Calculated properties

## initially bare amorphous InGaZnO₄, then with 12.0 HCl per nm² added, recoil ejection of Ga(OH2) from the surface, kick along the outward normal to the group Ga(OH2) as a whole, which has 4 Ga-O bonds to the surface and whose Ga lies 6.90 Å below the highest atom, 1.16 nm² cell at 0 K
r2SCAN results
remark: a learned potential made the glass
pre-kick mean Ga-O bond length to the surface: 1.93 Å
Ga-O bond length within the group before the kick: 1.95 Å
group-internal mean O–H bond length, pre-kick: 0.99 Å
initial net Bader charge of the group: 2.02 e
Bader effective charge of the struck gallium atom before momentum transfer: 1.98 e
mean partial charge from Bader analysis on the oxygen attached to it before momentum transfer: -1.33 e